Simulation summary

Calculations on Pd4Te (No. 114) with DFT (PBEsol) yield a volume of 17 Å³/atom.

With r2SCAN meta-GGA, we obtain for CuFe2Zr3 (No. 123) a volume of 16 Å³/atom.

With optPBE-vdW, we obtain for ScPb2 (P21/m) a volume of 27 Å³/atom.

Calculations on Sn11Ba4Ge (No. 44) with DFT (PBEsol) yield a volume of 30 Å³/atom.

Calculations on In2PSb (No. 46) with PET-MAD-S 1.6 (machine-learned potential) yield a volume of 30 Å³/atom.

Calculations on V2Zn3MgO8 (No. 166) with r2SCAN meta-GGA yield a volume of 11 Å³/atom.

With DFT (PBEsol), we obtain for Al3Cu2Sr4 (No. 12) a volume of 27 Å³/atom.

With r2SCAN meta-GGA, we obtain for ZnAg2Pd2 (No. 139) a volume of 15 Å³/atom.

With r2SCAN meta-GGA, we obtain for ScSbO4 (P21/c) a volume of 12 Å³/atom.

With DFT (PBEsol), we obtain for Al2CdZnCu4Te8 (No. 38) a volume of 27 Å³/atom.

With DFT (PBEsol), we obtain for LaFeSi2 (P21/m) a volume of 17 Å³/atom.

With r2SCAN meta-GGA, we obtain for Na15Rb2CsAs6 (No. 157) a volume of 29 Å³/atom.